We ran rev-vdW-DF2 on Pb2Sn2SeS3 (space group Fmm2) (remark: doubtful: it includes the strain energy of another functional's geometry) and found that its PbSnS2–PbSnSe2 mixing energy (Pmm2 endmembers as reference) is 4.056 meV per atom.